GaP, Sb hopping between interstitial positions, path: the lowest for long-range travel, charge -1
functional: HSE06 hybrid DFT
remark: a rival form or path lies close; not checked against measurements
ΔP_min, lowest principal value of the transition-state elastic dipole tensor less the orientational average of the ground-state one (P > 0 for expansion): -11.9 eV
second-largest eigenvalue of the migration dipole tensor P_sad − ⟨P_gs⟩, ground state averaged over its orientations, positive sign for dilation: 2.9 eV
ΔP_max, largest principal elastic dipole of the transition state after subtracting the orientation-averaged ground-state dipole (positive for dilatation of the crystal): 5.1 eV

dissociation of adsorbed SiH into adsorbed H and Si on Ru(0001) with 11.8 preadsorbed F atoms per nm², surface cell area 1.02 nm²
functional: r²SCAN+rVV10//rev-vdW-DF2
remark: the same calculation in rev-vdW-DF2 missed its lab check on clean surfaces' barriers; only an estimate, as no saddle converged
reverse E_a relative to isolated adsorbed products: 0.18 eV

an extra Pd atom in amorphous Mo2C, relaxed from the largest voids, mean over sites
functional: r2SCAN meta-GGA
remark: a learned potential made the glass
Bader partial charge of palladium at the transition state of the lowest-activation-energy hop: -0.56 e
Bader atomic volume of Pd at the saddle point of the lowest-barrier jump: 16.4 Å3
magnetic moment of Pd at the saddle point of the lowest-barrier hop: 0 μ_B
distance from Pd to its nearest atom at the easiest hop's saddle: 2.16 angstrom

β-Si3N4, K incorporated on the Si sublattice (K_{Si}), q = -3, K displaced from the lattice site on relaxation, similar to a vacancy–interstitial complex
functional: r2SCAN meta-GGA
closest K···N contact distance among N atoms adjacent to K or to its site before relaxation: 2.41 angstrom
d(K–N) for the 2nd closest N neighboring K or its starting site: 2.53 angstrom
potassium–nitrogen separation for the 3rd to 4th closest N atoms in the combined coordination environment of K and its starting site: 2.62 angstrom
K–N distance (5th nearest N among the neighbors of K and of its original site): 4.15 angstrom

α-cristobalite SiO2(101) with a single-silanol density of 4.9 nm⁻², those unreacted O-H bonds that were held in place (3 per cell) around the step O-HfCl3* + N2H4 → O-HfCl2(NHNH2)* + HCl (earlier: HfCl4 binds at O-H and loses Cl as HCl), cell area 1.6 nm²
functional: finite-field PBEsol
remark: not checked against measurements; another conformer than in r2SCAN+rVV10; the product may have lower forms; each bond is taken as a local mode
sum of the infrared intensities of their stretching vibrations after the step, for light polarized along the surface normal: 32 km/mol

non-polar orthorhombic (Pbcn) HfO2 with Y on 12.5% of the cation sites and Mo on 6.25% of the cation sites, stress-free, one quasi-random Hf26Y4Mo2O64 cell
functional: r²SCAN+rVV10
average Bader charge of Y: 2.26 e
average Bader charge of Hf: 2.73 e
average Bader charge of Mo: 2.88 e
average Bader charge of O: -1.34 e

pristine Ge(100) in the p(2×2) asymmetric-dimer structure, one impact of a neutral 50 eV Ar atom, 0° incidence, line of flight 0.78 Å from Ge located 3.0 Å under the top and 1.28 Å from Ge located 4.4 Å under the top, surface temperature 0 K, depths relative to the host's highest atom, below positive
functional: r²SCAN molecular dynamics
remark: one trajectory, not a mean
change in potential energy ΔU at t = 650.1 fs: 21.28 eV
change in potential energy ΔU at t = 692.1 fs: 19.49 eV

amorphous indium-gallium oxide (2:1 In:Ga), O atom (bonded to 1 In and 2 Ga at 1.84 to 2.25 Å), sample 4, generated by quenching, no defect introduced
functional: r²SCAN with semicore states
remark: such values missed their lab check; a learned potential made the glass
¹⁷O NMR quadrupolar coupling parameter C_Q: 4.78 MHz